Simulation summary

Within r²SCAN, AlSc3N4 in No. 65 is found to have a lattice constant a of 6.216 Å, a lattice constant b of 8.851 Å, a lattice constant c of 3.117 Å, a density of 4.219 g/cm³ and a mean distance to the nearest neighbour of 2.178 Å. Within GGA-PBEsol, AuPbSnCl7 in No. 1 (remark: doubtful) is found to have a static dielectric constant of 19.7. Within GGA-PBEsol, AlLiSe2 in No. 166 is found to have a mean electron effective mass of 0.40 electron masses. AlSb (-1% uniaxial strain along [110]) was studied in PBEsol+D3(BJ), where its lowest optical phonon at the zone centre (negative if imaginary) equals 330.5 cm⁻¹.